DFT-HSE06 predicts that BaNiO3 (barium nickel trioxide) in P63mc has a calculated E$_{gap}$ of 3.16 eV.